First-principles data

Within rev-vdW-DF2, the surface reaction NiCl2_ads → NiCl_ads + Cl_ads on NiAl(110), Al/Ni termination is found to have a d(Ni–Cl) at the transition state for the bond being cleaved of 2.93 Å, a ν_imag of the transition state (magnitude, slab frozen) of 19 cm⁻¹, a net Bader charge on the adsorbate in the activated complex of -1.75 e and a ZPE correction to the forward barrier of -0.01 eV.